Computed values

Task: estimate the r2SCAN+rVV10 result for SbAsP2 (Cm).
Answer: isochoric specific heat at 298 K 0.349 J/(g K)

Q: What does r2SCAN+rVV10 give for BaAgScTe3 (barium silver scandium telluride) (P2_1/m)?
A: The isochoric specific heat at 298 K is 0.217 J/(g K).